Cl_O defect in a-In-Ga-Zn-O with a cation ratio of In:Ga:Zn = 10:1:1, O site originally coordinated by three In atoms at 2.01, 2.12 and 2.14 Å by HISS (remark: a learned potential made the glass; not checked against measurements; one site in one model) → transition level (-/+) below E$_{c}$ -0.51 eV